r2SCAN+U predicts that Ca2CoO6Ti (space group P2_1/c, #14) has a K/μ of 1.90, a compressional wave velocity of 8.55 km/s, a shear sound velocity of 4.76 km/s, an average sound velocity of 5.30 km/s, a TD of 719 K and a κ_min of 2.1 W/m·K.